- reaction Ir(EtCp)(cod)* + O* → Ir(cyclo[C(CH2CH2)CHCHCHCH])(cod)* + OH* on Ir(100), cod: 1,5-cyclooctadiene: rev-vdW-DF2 (remark: this method puts whole depositions too far uphill; an adsorbate's ring lies on the surface, and has nearly left its metal) surface reaction energy ΔE, each adsorbate in its own cell -3.39 eV
- a-MgSiO3, reaction Mg-O + HCl → Mg-Cl + H-O of one molecule with one Mg-O bond, at a 1.88 Å bond chosen for low product energy, attacked Mg: 4 O, leaving O: 1 Si + 2 Mg at 118° and 119° to the bond: r2SCAN+rVV10 (remark: this method missed its lab check on reaction energies; a learned potential made the glass; other bonds change too; the search is unsure in glasses with a metal; the molecule splits at another bond first; the attacked bond doesn't fully break) energy of the product minus that of the free molecule plus the empty glass -1.76 eV
- reaction NiCp2* + H* → Ni(Cp)* + CpH* on Ni/Si-terminated NiSi(010) (axes b < a < c): r2SCAN+rVV10//rev-vdW-DF2 (remark: this method puts whole depositions too far uphill) surface reaction energy ΔE, each adsorbate in its own cell -2.89 eV
- splitting of chemisorbed SiBrCl2 into adsorbed SiBrCl and a chlorine adatom on Si-terminated Mo5Si3(110): optB88-vdW//rev-vdW-DF2 (remark: not checked against measurements) surface reaction energy ΔE, each adsorbate in its own cell -0.85 eV
- cleavage of the ring–SiI2 bond in cyclo[CH(SiI2)CHCHCHCH]*, giving (Cp)* and SiI2*, on the (131) face of the C54 phase of TiSi2 terminated by Si/Ti (axes a < b < c): optB88-vdW//rev-vdW-DF2 (remark: not checked against measurements) surface reaction energy ΔE, each adsorbate in its own cell -0.78 eV
- reaction Ti(CH3NCH2)(N(CH3)2)* → Ti(N(CH3)2)* + CH3NCH2* on Si/Ti-terminated Ti5Si3(0001): RPBE//rev-vdW-DF2 (remark: this method puts whole depositions too far uphill; the program warned about an electronic state) surface reaction energy ΔE, each adsorbate in its own cell 0.64 eV
- CHCCHCHCHC(a) → CHCCH(a) + CHCHC(a), TiN(100), N/Ti termination: r2SCAN+rVV10//rev-vdW-DF2 (remark: not checked against measurements) surface reaction energy ΔE, each adsorbate in its own cell 0.95 eV
- W(CH3)2(CH)(a) → W(CH3)(CH)(a) + CH3(a) on the tungsten (110) surface: r2SCAN+rVV10//rev-vdW-DF2 (remark: this method puts whole depositions too far uphill) surface reaction energy ΔE, each adsorbate in its own cell -0.43 eV